First-principles data

MnNi2Rh5 (space group I4/mmm) by DFT (r2SCAN) → site moments (Mn) 3.72 μB, site moments (Ni) -0.83 μB
Au2MnAl (space group Fm-3m) by DFT (r2SCAN) → site moments (Mn) 4.10 μB, site moments (Al) -0.05 μB
InCr2Se4 (space group Fd-3m) by DFT (r2SCAN) → site moments (In) 0.06 μB, site moments (Cr) 3.25 μB, site moments (Se) -0.10 μB
La2Y2CBi2 (space group I4/mmm) by r²SCAN+rVV10 → site moments (La) 0.10 μB, site moments (Y) 0.06 μB, site moments (C) -0.03 μB
PuGa2 (space group P6/mmm) by DFT (r2SCAN) → site moments (Pu) 5.09 μB
Mn3Co4As (space group I4/mmm) by DFT (r2SCAN) → site moments (Co) 1.19 μB
CrCo5 (space group Cm) by DFT (r2SCAN) → site moments (Cr) -2.27 μB
Fe2Co2Ni (space group I4/mmm) by DFT (r2SCAN) → site moments (Fe) 3.07 μB, site moments (Co) 1.98 μB, site moments (Ni) 0.89 μB